We ran rev-vdW-DF2 on solid-state Au(PF$_3$)Cl (molecular crystal, orthorhombic, sp. gr. Pnma, 4 f.u. per unit cell) (remark: this method missed its lab check on differences between like compounds) and found that its ΔE$_{ZPE}$ (gas minus crystal) is -1.8 kJ mol⁻¹.